First-principles data

Formula, Symmetry, System, Theory, Remark, Result
rhombohedral Ba3LaY3O9, "R3, no. 146", -, DFT-PBEsol, -, lowest zone-center optical phonon frequency (negative if imaginary) 73.89 cm-1; mean high-frequency relative permittivity 4.290; directionally averaged long-wavelength refractive index 2.071; refractive index difference n_e − n_o 0.015
Ti2C, Pbcn, -, PET-OMAD-S (machine-learned potential), -, volume per atom 12.7 Å³/atom
orthorhombic CoSi, "Pnma, no. 62", "under biaxial strain of +2.4% in the (001) plane, other dimensions fixed", DFT-PBEsol, -, lowest zone-center optical phonon frequency (negative if imaginary) 142.8 cm-1
cubic InGeSb, "P213, no. 198", -, DFT-PBEsol, without LO-TO splitting, highest-frequency Γ mode without LO–TO splitting 171 cm-1
MoSi2-type Cr2Al, -, "under biaxial strain of +1.6% in the (110) plane, other dimensions fixed", DFT-HSE06, -, N(E) within ~0.2 eV of E_F 0.459 states/eV per atom; average electron speed at the Fermi level 4.971 10⁵ m/s; E_strain 9.240 meV per atom; mean in-plane normal stress in the tension-positive convention 7.277 GPa
infinite-layer SrCuO2, "P4/mmm, no. 123", +2.4% [110] uniaxial strain, DFT-PBEsol, -, volume per atom 13.1 Å³/atom
monoclinic ordered AuInS1.5Se0.5, "C2, no. 5", -, DFT-PBEsol, -, formation energy per atom -0.31 eV/atom
NiB4, R-3m, +2% biaxial strain in the (0001) plane, MACE-MPA-0 (machine-learned potential), -, E_strain 6.543 meV per atom; mean in-plane normal stress in the tension-positive convention 7.073 GPa